{"compound": "BaCaPd2Ga2", "space_group": "P-3m1", "method": "r2SCAN", "remark": "metallic, and in good metals electrons carry most of the heat", "bulk-to-shear modulus ratio": 4.23, "speed of sound (longitudinal) [km s⁻¹]": 3.50, "S-wave velocity VS [km s⁻¹]": 1.48, "Debye velocity [km s⁻¹]": 1.68, "Debye temperature [K]": 174, "κ_min [W/m-K]": 0.44}
{"compound": "orthorhombic Co₂Si₂Sr", "space_group": "Cmcm, #63", "method": "r2SCAN", "average Sr Bader charge [e]": 1.41, "average Co Bader charge [e]": -0.70, "average Si Bader charge [e]": 0.00}
{"compound": "PtInTe", "space_group": "Pca21", "method": "r2SCAN", "atomic volume [Å3/atom]": 23.6}
{"compound": "orthorhombic Gd₄O₄Se₃", "space_group": "Amm2, #38", "method": "r2SCAN", "b-axis hole mass mh,b [m_0]": 0.41, "hole effective mass along the a axis [m_0]": 0.62, "m*h,∥c [m_0]": 3.6}
{"compound": "triclinic As₄Bi₆MgO₂₀", "space_group": "P-1, #2", "method": "r2SCAN + spin-orbit coupling", "r2SCAN Eg w/ SOC [eV]": 3.50}
{"compound": "rhombohedral As₂EuO₈Sr₂", "space_group": "R-3m, #166", "method": "HSE06", "calculated Eg^dir [eV]": 2.16}
{"compound": "tetragonal AsNiPt₅", "space_group": "P4/mmm, #123", "method": "r2SCAN", "calculated SOC-corrected band gap [eV]": 0.00}
{"compound": "Y6SiAs2Se3", "space_group": "C2/m", "method": "r2SCAN", "shear modulus [GPa]": 52.3, "elastic modulus (E) [GPa]": 128, "lateral contraction ratio ν": 0.23, "density [g/cm³]": 5.35, "inverse volume compressibility [GPa]": 78.3, "universal anisotropy": 0.59}
{"compound": "TlMnF4", "space_group": "C2/c", "method": "r2SCAN+U", "m*h,∥c [m_0]": 3.1, "b-axis hole mass mh,b [m_0]": 3.6, "mh* normal to the bc plane [m_0]": 12}
{"compound": "monoclinic NiPt₂Se₆", "space_group": "C2/m, #12", "method": "r2SCAN+rVV10", "bulk-to-shear modulus ratio": 1.94, "speed of sound (longitudinal) [km s⁻¹]": 2.93, "S-wave velocity VS [km s⁻¹]": 1.62, "Debye velocity [km s⁻¹]": 1.80, "Debye temperature [K]": 192, "κ_min [W/m-K]": 0.44}
{"compound": "tetragonal Cl₇Cs₃Sr₂", "space_group": "I4/mmm, #139", "method": "r2SCAN+rVV10", "density-of-states mass of conduction electrons [m_0]": 0.45, "effective density of states in the conduction band at room temperature [cm^-3]": 7.6e+18, "gap to the next-higher conduction band [eV]": 0.53, "mh* [m_0]": 8.1, "density of states effective mass of holes [m_0]": 7.8, "effective valence band density of states (300 K) [cm^-3]": 5.5e+20}
{"compound": "monoclinic BiSc₂Te₆Tl₃", "space_group": "C2/m, #12", "method": "r2SCAN+rVV10", "effective mass mn* for electrons 13° away from [10−1] [m_0]": 0.29, "me*[010] [m_0]": 0.30, "effective mass mn* for electrons 19° away from [101] [m_0]": 0.32}